First-principles data

Within DFT-r2SCAN, Si6Ge5S in P3m1 (distant pair) (remark: doubtful) is found to have an E(pair) − E(isolated defects) of 0.148 eV.
Within DFT (LDA), Al11Co7Ge in P1 (short dopant–dopant distance) (remark: doubtful: it includes the strain energy of another functional's geometry) is found to have an E(pair) − E(isolated defects) of 0.378 eV.
Within OFR2, Mg7YC8N16 in P2/m (distant pair) (remark: doubtful: it includes the strain energy of another functional's geometry) is found to have an E(pair) − E(isolated defects) of -0.049 eV.
Within DFT-r2SCAN, Li10Ga2SeS7 in Pm (far pair) is found to have an E(pair) − E(isolated defects) of -0.009 eV.
Within MACE-MPA-0 (machine-learned potential), Ga25In2Hf9 in C2/m (short dopant–dopant distance) is found to have an E(pair) − E(isolated defects) of -0.016 eV.
Al9Ga13In2N15P9 in Cm (dopant pair: middle) was studied in DFT-PBEsol (remark: doubtful: the cells may differ in a second way, such as a distortion that only some of them made, so their differences needn't come from the stated change), where its E(pair) − E(isolated defects) equals -1.373 eV.
Within optPBE-vdW, BiHg7O8 in Cm (distant pair) (remark: doubtful: it includes the strain energy of another functional's geometry) is found to have an E(pair) − E(isolated defects) of -0.879 eV.
Within DFT-PBEsol, Sn2Zn13Pt20Mg5 in P1 (distant pair) (remark: doubtful) is found to have an E(pair) − E(isolated defects) of 0.244 eV.
Within SevenNet-0 (machine-learned potential), Sn7GaAg2Au2 in P1 (distant pair) (remark: doubtful) is found to have an E(pair) − E(isolated defects) of -0.018 eV.
Al2ZnPdAg8 in Cm (short dopant–dopant distance) was studied in DFT-HSE06 (remark: doubtful: it includes the strain energy of another functional's geometry), where its E(pair) − E(isolated defects) equals -0.054 eV.
Nb7B6S in C2 (middle pair) was studied in CHGNet 0.3.0 (machine-learned potential), where its E(pair) − E(isolated defects) equals 0.024 eV.
Zn4Hg2InCd5S12 in Cm (short dopant–dopant distance) was studied in SevenNet-l3i5+D3(BJ) (machine-learned potential), where its E(pair) − E(isolated defects) equals 0.660 eV.
PbAl7Ir4Ta4 in I4/mmm (dopant pair: middle) was studied in DFT-r2SCAN (remark: doubtful), where its E(pair) − E(isolated defects) equals -0.179 eV.
Ga19Sn2P15Sb6 in Cm (middle pair) was studied in r²SCAN+rVV10 (remark: doubtful), where its E(pair) − E(isolated defects) equals -0.158 eV.
SnAl7Ag8 in R-3m (dopant pair: middle) was studied in DFT-PBEsol (remark: doubtful), where its E(pair) − E(isolated defects) equals -0.015 eV.
Within DFT-r2SCAN, Ta4Ti4C7N in C2/m (short dopant–dopant distance) (remark: doubtful) is found to have an E(pair) − E(isolated defects) of 0.128 eV.
BiZn3Y3Cs3Se8 in Cm (dopant pair: middle) was studied in DFT-HSE06 (remark: doubtful: it includes the strain energy of another functional's geometry), where its E(pair) − E(isolated defects) equals -0.446 eV.
Y7AuO12 in C2/c (far pair) was studied in r²SCAN+D3(BJ) (remark: doubtful: it includes the strain energy of another functional's geometry), where its E(pair) − E(isolated defects) equals 0.009 eV.
Pd4Pt5IrSi5 in C2 (short dopant–dopant distance) was studied in OFR2 (remark: doubtful: it includes the strain energy of another functional's geometry), where its E(pair) − E(isolated defects) equals -0.070 eV.
MoW2HfSi7As in Amm2 (dopant pair: middle) was studied in PET-OMAD-S (machine-learned potential), where its E(pair) − E(isolated defects) equals -0.108 eV.
Within r²SCAN+D3(BJ)-ATM+SOC, Nb25La2C27 in I4/mmm (dopant pair: middle) (remark: doubtful: it includes the strain energy of another functional's geometry) is found to have an E(pair) − E(isolated defects) of 0.686 eV.
Sn2Zn2Cu4TeS5Se2 in P1 (short dopant–dopant distance) was studied in MACE-MPA-0+D3(BJ) (machine-learned potential), where its E(pair) − E(isolated defects) equals -0.001 eV.
Within PET-OMat-S (machine-learned potential), Nb13Sc2Ta15C15 in Cm (distant pair) is found to have an E(pair) − E(isolated defects) of -0.024 eV.
Within OFR2, W5MoTa12 in Cm (dopant pair: middle) (remark: doubtful: it includes the strain energy of another functional's geometry) is found to have an E(pair) − E(isolated defects) of -0.004 eV.
Sn2Ge2BSi7 in Cm (distant pair) was studied in r²SCAN+SOC (remark: doubtful: it includes the strain energy of another functional's geometry), where its E(pair) − E(isolated defects) equals -0.175 eV.
Within vdW-DF2, Al5In2GeSb6 in P1 (distant pair) (remark: doubtful: it includes the strain energy of another functional's geometry) is found to have an E(pair) − E(isolated defects) of 0.118 eV.
Within DFT-HSE06, Zn6Hg2Se5STe2 in P1 (distant pair) (remark: doubtful: the reference from which the result counts may be unsound) is found to have an E(pair) − E(isolated defects) of -0.094 eV.
K3Na3Pt3SbTe5 in Cm (middle pair) was studied in r²SCAN+rVV10 (remark: doubtful: it includes the strain energy of another functional's geometry), where its E(pair) − E(isolated defects) equals 0.014 eV.
Na8SbSe7 in P-6m2 (short dopant–dopant distance) was studied in MACE-MPA-0 (machine-learned potential), where its E(pair) − E(isolated defects) equals 0.226 eV.
Zn11MgY in P1 (short dopant–dopant distance) was studied in r²SCAN+rVV10 (remark: doubtful: the reference from which the result counts may be unsound), where its E(pair) − E(isolated defects) equals 0.103 eV.
Within SOGGA11, Sn2W4TeS7Se4 in P1 (distant pair) (remark: doubtful: it includes the strain energy of another functional's geometry) is found to have an E(pair) − E(isolated defects) of 0.143 eV.
Nb6CS7 in Pm (far pair) was studied in GFN1-xTB (tight binding) (remark: doubtful: it includes the strain energy of another functional's geometry), where its E(pair) − E(isolated defects) equals 0.069 eV.